Calculated properties

CuInSe2 (P-4m2) (-3% biaxial strain in the (001) plane) was studied in PET-OMAD-S+D3(BJ) (machine-learned potential), where its E(ε) − E(0) equals 7.393 meV atom⁻¹ and its mean in-plane stress σ∥ (positive = tensile) equals -1.737 GPa.